Computed values

According to PBE0-D3(BJ)/SMD//B3LYP-D4, the wet-etch reaction in which aqueous OH⁻ cleaves the P-O bond of PO(OH)₂-OPO(OH)₂ (a molecular model of phosphosilicate glass) (3 further explicit waters, etchant at 1 mol/L, dissociative path) (remark: this method missed its lab check; the change with temperature is unreliable) has a log10 of the Eyring rate per bond in s⁻¹ (80 °C, 1 mol/L of etchant) of -4.2.

According to PBE0-D3(BJ)/SMD//B3LYP-D4, the aqueous oxidation of the Ge-Si bond of GeH2(SiH3)-SiH3 (a cluster model of SiGe) by H2O2 with HF (3 further explicit waters, etchant at 1 mol/L, its parts already together, one-step oxidation) (remark: this method missed its lab check; the change with temperature is unreliable; ωB97M-V's barriers for Ge and SiGe are far above those from measured etch rates) has a log10 of the Eyring rate per bond in s⁻¹ (80 °C, 1 mol/L of preassociated etchant) of -4.8.

At the r2SCAN-D4/SMD//B3LYP-D4 level, the aqueous cleavage of the Ga-O bond of Ga(OH)2(H2O)-OSn(OH)3 (a cluster model of an oxide of In, Ga, Zn or Sn, such as IGZO or ITO) by OH⁻ (3 further explicit waters, etchant at 1 mol/L, hydrolysis) (remark: this method missed its lab check; the change with temperature is unreliable; the metal has fewer neighbors than in many solids, so may react far more easily than its film; the metal may hold too few waters; ωB97M-V's barriers on metals are below measured ones; forms with a further bridge, which can be much lower, were left out) shows a log10 of the Eyring rate per bond in s⁻¹ (80 °C, 1 mol/L of etchant) of 9.8.

According to PBE0-D3(BJ)/SMD//B3LYP-D4, the breaking of the Si–C bond in Si(OH)₃-CH₂CH₂SiH₃ (model cluster for SiC or SiCO) by aqueous HF (3 further explicit waters, etchant at 1 mol/L, associative path) (remark: this method missed its lab check; the change with temperature is unreliable) has a log10 of the Eyring rate per bond in s⁻¹ (80 °C, 1 mol/L of etchant) of -12.8.

According to ωB97M-V/C-PCM//B3LYP-D4, Si(OSiH₃)(CH₃)₂–OSiH₃ + OH⁻(aq) (Si–O cleavage, low-k SiCOH cluster model) (3 further explicit waters, etchant at 1 mol/L, associative path) (remark: this method missed its lab check; the change with temperature is unreliable) has a log10 of the Eyring rate per bond in s⁻¹ (80 °C, 1 mol/L of etchant) of 2.2.

According to PBE0-D3(BJ)/SMD//B3LYP-D4, the aqueous cleavage of the Si-Si bond of Si(SiH3)(OH)2-SiH3 (a cluster model of silicon) by water (helped by F⁻) (3 further explicit waters, etchant at 1 mol/L, associative path) (remark: this method missed its lab check; the change with temperature is unreliable) has a log10 of the Eyring rate per bond in s⁻¹ (80 °C, 1 mol/L of etchant) of 0.4.

At the ωB97M-V/C-PCM//B3LYP-D4 level, Si-O bond breaking by H₃PO₄ in the water-solvated Si(OSiH₃)(CH₃)₂-OSiH₃ cluster model of a low-permittivity organosilicate (3 further explicit waters, etchant at 1 mol/L, direct path with no adduct) (remark: this method missed its lab check; the change with temperature is unreliable) shows a log10 of the Eyring rate per bond in s⁻¹ (80 °C, 1 mol/L of etchant) of -3.6 and a log10 of the Eyring rate per bond in s⁻¹ (160 °C, 1 mol/L of etchant) of -2.6.

At the PBE0-D3(BJ)/SMD//B3LYP-D4 level, the hydrolytic cleavage of the Ge-Ge bond of Ge(GeH₃)₂F-GeH₃ in liquid water (cluster model for Ge) (3 further explicit waters, in pure water, direct path with no adduct) (remark: this method missed its lab check; the change with temperature is unreliable; a lower path may exist; ωB97M-V's barriers for Ge and SiGe are far above those from measured etch rates) shows a log10 of the Eyring rate per bond in s⁻¹ (80 °C, in pure water) of -10.5 and a log10 of the Eyring rate per bond in s⁻¹ (160 °C, in pure water) of -7.6.

At the r2SCAN-D4/SMD//B3LYP-D4 level, the cleavage of the Si–N bond of the silicon nitride cluster model Si(NH₂)(OH)₂-N(SiH₃)₂ by H₃PO₄ in aqueous solution (3 further explicit waters, etchant at 1 mol/L, associative path) (remark: this method missed its lab check; the change with temperature is unreliable; probably overstates the barrier, as another protonated group would leave first; ωB97M-V's Si-N barriers are far below those from measured etch rates) shows a log10 of the Eyring rate per bond in s⁻¹ (80 °C, 1 mol/L of etchant) of 7.4 and a log10 of the Eyring rate per bond in s⁻¹ (160 °C, 1 mol/L of etchant) of 7.9.

According to LC-ωPBE-D3(BJ)/SMD//B3LYP-D4, acid hydrolysis of the Si–O bond in the low-k organosilicate cluster model Si(OSiH₃)(CH₃)₂-OSiH₃ by aqueous H₃O⁺ (3 further explicit waters, etchant at 1 mol/L, associative path) (remark: this method missed its lab check; the change with temperature is unreliable; probably too high, as the hydronium must stay beside the bond) has a log10 of the Eyring rate per bond in s⁻¹ (80 °C, 1 mol/L of etchant) of -1.6 and a log10 of the Eyring rate per bond in s⁻¹ (160 °C, 1 mol/L of etchant) of -0.6.

At the LC-ωPBE-D3(BJ)/SMD//B3LYP-D4 level, Si-O bond breaking by HF in the water-solvated Si(CH₃)₂(OH)-OH cluster model of a low-permittivity organosilicate (3 further explicit waters, etchant at 1 mol/L, associative path) (remark: this method missed its lab check; the change with temperature is unreliable) shows a log10 of the Eyring rate per bond in s⁻¹ (80 °C, 1 mol/L of etchant) of -1.9.

According to r2SCAN-D4/SMD//B3LYP-D4, the aqueous cleavage of the Si-N bond of Si(NH2)2-NH in the ring Si(NH2)2NH(SiH2NH)2 (a cluster model of silicon nitride) by H3PO4 (3 further explicit waters, etchant at 1 mol/L, associative path) (remark: this method missed its lab check; the change with temperature is unreliable; ωB97M-V's Si-N barriers are far below those from measured etch rates) has a log10 of the Eyring rate per bond in s⁻¹ (80 °C, 1 mol/L of etchant) of 9.8 and a log10 of the Eyring rate per bond in s⁻¹ (160 °C, 1 mol/L of etchant) of 9.2.

According to ωB97M-V/C-PCM//B3LYP-D4, the aqueous oxidation of the Si-Si bond of SiH2(OH)-SiH2OH (a cluster model of silicon) by peracetic acid (3 further explicit waters, etchant at 1 mol/L, multistep oxidation) (remark: this method missed its lab check; the change with temperature is unreliable) has a log10 of the Eyring rate per bond in s⁻¹ (80 °C, 1 mol/L of etchant) of -0.5.

According to ωB97M-V/C-PCM//B3LYP-D4, the aqueous oxidation of the Si-Si bond of SiH(SiH3)2-SiH3 (a cluster model of silicon) by peracetic acid with HF (3 further explicit waters, etchant at 1 mol/L, its parts already together, one-step oxidation) (remark: this method missed its lab check; the change with temperature is unreliable) has a log10 of the Eyring rate per bond in s⁻¹ (80 °C, 1 mol/L of preassociated etchant) of -6.8.

At the r2SCAN-D4/SMD//B3LYP-D4 level, the nucleophilic cleavage by F⁻ of the Si–N bond in the Si(OH)₃-NH₂ cluster model of Si3N4 in aqueous media (no further explicit waters, etchant at 1 mol/L, associative path) (remark: this method missed its lab check; the change with temperature is unreliable; with so few waters the separated reactants lie too high, so the etchant seems too reactive; ωB97M-V's Si-N barriers are far below those from measured etch rates) shows a log10 of the Eyring rate per bond in s⁻¹ (80 °C, 1 mol/L of etchant) of 4.7.

At the ωB97M-V/C-PCM//B3LYP-D4 level, the HF-induced Si-Si cleavage of the SiGe model cluster SiH₂(OH)-Si(SiH₃)₂GeH₃ in water (3 further explicit waters, etchant at 1 mol/L, associative path) (remark: this method missed its lab check; the change with temperature is unreliable) shows a log10 of the Eyring rate per bond in s⁻¹ (80 °C, 1 mol/L of etchant) of 1.5.